{"compound": "Ag3PTe4", "space_group": "No. 215", "method": "TASK", "DOS within ~0.2 eV of E_F [states/eV per atom]": 0.351}